Al(acac)Cl* → Al(acac)* + Cl* on the Al/Co-terminated CoAl(110) surface, acac: acetylacetonate / r2SCAN+rVV10//rev-vdW-DF2 (remark: the same calculation in rev-vdW-DF2 missed its lab check; the program warned about an electronic state; the slab's lower magnetic state isn't used) / forward barrier Ea,fwd, referenced to the adsorbed reactant 0.47 eV
reaction Ru(tmm)* → Ru(CH2C(CH)CH2)* + H* on Ru(10-11), tmm: trimethylenemethane / rev-vdW-DF2 (remark: this method missed its lab check) / forward barrier Ea,fwd, referenced to the adsorbed reactant 0.40 eV
reaction cyclo[CCHCHCHCHCH]* → cyclo[CCCHCHCHCH]* + H* on Si-terminated hexagonal MoSi2(10-11) / rev-vdW-DF2 (remark: this method missed its lab check) / forward barrier Ea,fwd, referenced to the adsorbed reactant 0.92 eV
dissociation step *Mo(C6H6)(CO) → *Mo(C6H6) + *CO on the (110) facet of Mo / RPBE//rev-vdW-DF2 (remark: close to its periodic image, so may depend on the cell's size; an earlier saddle may be higher) / forward barrier Ea,fwd, referenced to the adsorbed reactant 0.51 eV
dissociation step *Co(CO)4 → *Co(CO)3 + *CO on the (0001) facet of Co / rev-vdW-DF2 (remark: this method missed its lab check; a ligand is bound by another atom than usual; it probably has a faster way to split; further bonds break past the saddle) / forward barrier Ea,fwd, referenced to the adsorbed reactant 0.24 eV
the reaction AlH(CH3)Cl* → AlH(CH3)* + Cl* on Al/Rh-terminated RhAl(110) / RPBE//rev-vdW-DF2 / forward barrier Ea,fwd, referenced to the adsorbed reactant 0.18 eV / Ea,app (from the gas-phase reactant) -1.70 eV
the reaction Rh(CH2CHCH2)* → Rh(CH2CHCH)* + H* on Si-terminated MnP-type RhSi(011) (axes b < a < c) / r2SCAN+rVV10//rev-vdW-DF2 (remark: the same calculation in rev-vdW-DF2 missed its lab check; the barrier may be too low, as DFT didn't follow the whole path) / forward barrier Ea,fwd, referenced to the adsorbed reactant 1.26 eV
the reaction CH2NCH* → CH2* + HCN* on Hf/N-terminated HfN(100) / rev-vdW-DF2 (remark: this method missed its lab check; the program warned about an electronic state) / forward barrier Ea,fwd, referenced to the adsorbed reactant 0.81 eV